Computed values

| Compound | Space group | Functional | Remark | Result |
|---|---|---|---|---|
| Ba2GeTe2S2 | P21/m | r²SCAN + spin-orbit coupling | The undoped crystal's own electrons and holes change the coefficient by 10 μV/K or more up to 10¹⁸ per cm³ at 900 K, and the second set's often at heavier doping and lower temperature too. Those values hang on the gap, and on giving electrons and holes the same relaxation time. r2SCAN usually makes a gap too narrow. HSE06 gives these bands a gap of 1.49 eV | intrinsic S at 600 K -155 uV/K; intrinsic S at 900 K -172 uV/K |
| PdLaSb | P6_3/mmc | r²SCAN + spin-orbit coupling | The undoped crystal's own electrons and holes change the coefficient by 10 μV/K or more up to 10²⁰ per cm³ at 300 K, up to 10²⁰ at 600 K and up to 10²⁰ at 900 K, and the second set's often at heavier doping and lower temperature too. Those values, of which some even have their sign reversed, hang on the overlap, and on giving electrons and holes the same relaxation time. HSE06 gives these bands no gap | intrinsic S at 300 K -16 uV/K; intrinsic S at 600 K -6 uV/K; intrinsic S at 900 K 2 uV/K |
| Cu3SbSe4 | I-42m | r²SCAN + spin-orbit coupling | The undoped crystal's own electrons and holes change the coefficient by 10 μV/K or more up to 10²¹ per cm³ at 300 K, up to 10²¹ at 600 K and up to 10²¹ at 900 K, and the second set's often at heavier doping and lower temperature too. Those values hang on the overlap, and on giving electrons and holes the same relaxation time. r2SCAN can close a real gap. HSE06 gives these bands no gap | a-axis Seebeck coefficient α_a (undoped, T = 300 K) 13 uV/K; a-axis Seebeck coefficient α_a (undoped, T = 600 K) 22 uV/K; a-axis Seebeck coefficient α_a (undoped, T = 900 K) 27 uV/K; intrinsic S_cc(300 K) 49 uV/K; intrinsic S_cc(600 K) 82 uV/K; intrinsic S_cc(900 K) 101 uV/K |
| IrBiP | P21/c | HSE06 + spin-orbit coupling | - | undoped thermopower at 300 K with ∇T along the direction of best electrical conduction 264 uV/K; undoped thermopower at 600 K with ∇T along the direction of best electrical conduction 183 uV/K; undoped thermopower at 900 K with ∇T along the direction of best electrical conduction 144 uV/K; 300 K undoped thermopower along the axis of second-highest σ -39 uV/K; 600 K undoped thermopower along the axis of second-highest σ -94 uV/K; 900 K undoped thermopower along the axis of second-highest σ -114 uV/K |